## 2H-molybdenum(IV) selenide in P6_3/mmc, molybdenum-site lithium
r2SCAN+rVV10 results
shortest Li–Se separation, defect charge +1: 2.54 Å
off-center displacement of Li (charge state +1): 0.15 Å
shortest Li–Se separation, defect charge -1: 2.56 Å
off-center displacement of Li (charge state -1): 0.07 Å

## diarsenic triselenide (As2Se3) in C2/m, arsenic-site lithium, on the 4i site with 6 Se neighbours at a mean 2.68 Å
r2SCAN+rVV10 results
shortest Li–Se separation, defect charge 0: 2.56 Å
off-center displacement of Li (charge state 0): 0.38 Å
shortest Li–Se separation, defect charge -2: 2.60 Å
off-center displacement of Li (charge state -2): 0.05 Å